Simulation summary

NiPt₄U (F4̄3m)
functional: MACE-MPA-0 (machine-learned potential)
remark: doubtful: the cell and its end members may not have kept one structure
enthalpy of mixing ΔH_mix from the F4̄3m end members UPt₅ and UNi₅: 52.68 meV atom⁻¹

Ni₃Pt₂U (Imm2)
functional: HISS
remark: doubtful: it includes the strain energy of another functional's geometry
enthalpy of mixing ΔH_mix from the F4̄3m end members UPt₅ and UNi₅: -16.44 meV atom⁻¹